DFT (r2SCAN) gives GaV4GeC2 in P-6m2 a V–C nearest-neighbor distance of 2.02 angstrom, a V–Ge nearest-neighbor distance of 2.60 angstrom and a V–Ga nearest-neighbor distance of 2.69 angstrom. DFT (r2SCAN) gives LiCu2Se2 in P-3m1 a Cu–Se nearest-neighbor distance of 2.43 angstrom and a Li–Se nearest-neighbor distance of 2.78 angstrom. DFT (r2SCAN) gives Zr3Sc in P6_3/mmc a Sc–Zr nearest-neighbor distance of 3.17 angstrom. r2SCAN+rVV10 predicts that IrY6Te5 in C2/m has an Y–Ir nearest-neighbor distance of 2.72 angstrom and an Y–Te nearest-neighbor distance of 3.10 angstrom. DFT (r2SCAN) predicts that La3AuSn3 in C2/m has an Au–Sn nearest-neighbor distance of 2.79 angstrom, a shortest Sn–Sn bond length of 3.04 angstrom and a La–Sn nearest-neighbor distance of 3.26 angstrom. r2SCAN+rVV10 gives PdNi3Se8 in C2/m a Ni–Se nearest-neighbor distance of 2.38 angstrom and a Pd–Se nearest-neighbor distance of 2.48 angstrom. DFT (r2SCAN) gives Ga4Mo2Y in I4/mmm a shortest Ga–Ga bond length of 2.55 angstrom, a shortest Mo–Mo bond length of 2.69 angstrom and an Y–Ga nearest-neighbor distance of 2.87 angstrom. DFT (r2SCAN) predicts that AgKP2O6 in P2_1/c has a P–O nearest-neighbor distance of 1.49 angstrom, an Ag–O nearest-neighbor distance of 2.31 angstrom and a K–O nearest-neighbor distance of 2.69 angstrom. r2SCAN+U gives CuRa2Ge2O7 in P-42_1m a Ge–O nearest-neighbor distance of 1.72 angstrom, a Cu–O nearest-neighbor distance of 1.96 angstrom and a Ra–O nearest-neighbor distance of 2.72 angstrom. DFT (r2SCAN) predicts that Cu2Au7Al2 in Immm has an Au–Al nearest-neighbor distance of 2.58 angstrom and a Cu–Al nearest-neighbor distance of 2.61 angstrom. DFT (r2SCAN) predicts that GaZn3Ni4 in Pmma has a Ni–Zn nearest-neighbor distance of 2.45 angstrom and a Ni–Ga nearest-neighbor distance of 2.48 angstrom. r2SCAN+rVV10 gives Th2H2TeSe2 in R-3m a Th–H nearest-neighbor distance of 2.38 angstrom, a Th–Se nearest-neighbor distance of 2.90 angstrom and a H–Te nearest-neighbor distance of 3.16 angstrom. r2SCAN+rVV10 gives K2DyTmTe4 in P2/m a Tm–Te nearest-neighbor distance of 3.06 angstrom, a Dy–Te nearest-neighbor distance of 3.08 angstrom and a K–Te nearest-neighbor distance of 3.46 angstrom. DFT (r2SCAN) predicts that ScTi4In5 in P4/mmm has a Ti–In nearest-neighbor distance of 3.00 angstrom, a shortest In–In bond length of 3.02 angstrom, a shortest Sc–Sc bond length of 3.02 angstrom and a shortest Ti–Ti bond length of 3.02 angstrom. DFT (r2SCAN) predicts that SnPdAgS4 in Imma has a Pd–S nearest-neighbor distance of 2.42 angstrom, an Ag–S nearest-neighbor distance of 2.45 angstrom and a Sn–S nearest-neighbor distance of 2.53 angstrom. DFT (r2SCAN) predicts that GaPd4Ba4 in P4_2/n has a Pd–Ga nearest-neighbor distance of 2.51 angstrom and a Ba–Pd nearest-neighbor distance of 3.17 angstrom. r2SCAN+rVV10 gives ZrTe2 in C2/m a Zr–Te nearest-neighbor distance of 2.89 angstrom. DFT (r2SCAN) gives CuAg4Te3Se8 in C2/m a Cu–Se nearest-neighbor distance of 2.45 angstrom, an Ag–Se nearest-neighbor distance of 2.55 angstrom and a Te–Se nearest-neighbor distance of 2.79 angstrom. r2SCAN+rVV10 gives InZnSb2 in I-42d a Zn–Sb nearest-neighbor distance of 2.61 angstrom and an In–Sb nearest-neighbor distance of 2.82 angstrom. DFT (r2SCAN) predicts that Zn8Ni3Ca3 in Immm has a Ni–Zn nearest-neighbor distance of 2.42 angstrom, a Ca–Ni nearest-neighbor distance of 2.90 angstrom and a Ca–Zn nearest-neighbor distance of 2.97 angstrom. DFT (r2SCAN) predicts that MoW2Ta in Immm has a W–Mo nearest-neighbor distance of 2.74 angstrom and a Ta–Mo nearest-neighbor distance of 2.76 angstrom. r2SCAN+rVV10 predicts that Ba2GaGeTe5 in Cmc21 has a Ga–Te nearest-neighbor distance of 2.60 angstrom, a Ge–Te nearest-neighbor distance of 2.66 angstrom and a Ba–Te nearest-neighbor distance of 3.43 angstrom. r2SCAN+U predicts that Fe2V3SbP6O24 in P1 has a P–O nearest-neighbor distance of 1.49 angstrom, a V–O nearest-neighbor distance of 1.92 angstrom, a Sb–O nearest-neighbor distance of 1.93 angstrom and a Fe–O nearest-neighbor distance of 2.08 angstrom. DFT (r2SCAN) predicts that GaIn2Ni2 in Immm has a Ni–Ga nearest-neighbor distance of 2.36 angstrom and a Ni–In nearest-neighbor distance of 2.75 angstrom. r2SCAN+U predicts that V2ThO6 in C2/m has a V–O nearest-neighbor distance of 1.85 angstrom and a Th–O nearest-neighbor distance of 2.34 angstrom. DFT (r2SCAN) predicts that BiCd2O6P in Cmc2_1 has a P–O nearest-neighbor distance of 1.54 angstrom, a Bi–O nearest-neighbor distance of 2.19 angstrom and a Cd–O nearest-neighbor distance of 2.21 angstrom. DFT (r2SCAN) predicts that Ca2BiAlO6 in P21/c has an Al–O nearest-neighbor distance of 1.93 angstrom, a Bi–O nearest-neighbor distance of 2.09 angstrom and a Ca–O nearest-neighbor distance of 2.33 angstrom. DFT (r2SCAN) gives Cd3Sr5 in I4/mcm a shortest Cd–Cd bond length of 2.97 angstrom and a Sr–Cd nearest-neighbor distance of 3.48 angstrom. r2SCAN+rVV10 predicts that Ba2InBiP in P21/m has an In–P nearest-neighbor distance of 2.49 angstrom, an In–Bi nearest-neighbor distance of 2.92 angstrom and a Ba–P nearest-neighbor distance of 3.06 angstrom. r2SCAN+rVV10 gives C28H38Cl2Cu2N2P2PtS2 in P-1 a H–C nearest-neighbor distance of 1.08 angstrom, a N–C nearest-neighbor distance of 1.15 angstrom, a shortest C–C bond length of 1.26 angstrom, a C–S nearest-neighbor distance of 1.75 angstrom, a C–P nearest-neighbor distance of 1.81 angstrom and a Cu–C nearest-neighbor distance of 1.97 angstrom. r2SCAN+U+rVV10 predicts that FeCaKCl5 in C2/c has a Fe–Cl nearest-neighbor distance of 2.32 angstrom, a Ca–Cl nearest-neighbor distance of 2.63 angstrom and a K–Cl nearest-neighbor distance of 3.03 angstrom. DFT (r2SCAN) gives Al5AuS8 in F-43m an Al–S nearest-neighbor distance of 2.33 angstrom and an Au–S nearest-neighbor distance of 2.39 angstrom.